Computed values

With MACE-MPA-0 (machine-learned potential), we obtain for La3Cu3Bi4 (#220) a heat of formation of -0.67 eV atom⁻¹. Calculations on Co5PtCu (#107) (shear strain of +0.75% between the [110] and [001] directions) with CHGNet 0.3.0 (machine-learned potential) yield an E_strain of 0.195 meV atom⁻¹ and a stress in shear of 0.699 GPa. Calculations on SrMoO4 (#140) with DFT-r2SCAN yield a heat of formation of -2.74 eV atom⁻¹. When SrMoO4 (I41/a) is measured, the formation enthalpy is -1561.1 kJ/mol (298 K). Calculations on C10H4As2S2 (P21/c) with r2SCAN+D3(BJ) yield a mean atomic volume of 12.4 Å³/atom.